Computed values

Y₄Ag₂InGa in R3̄m, No. 166 was studied in DFT-r2SCAN (remark: metallic, and in good metals electrons carry most of the heat), where its bulk over shear modulus equals 2.17, its longitudinal sound speed equals 4.20 km/s, its transverse sound speed equals 2.24 km/s, its mean sound speed equals 2.51 km/s, its Debye temperature equals 257 K and its minimum lattice thermal conductivity equals 0.57 W/(m K).